Computed values

Zr4BN3 (Pm-3m), no spin | r²SCAN | formation enthalpy -1.67 eV per atom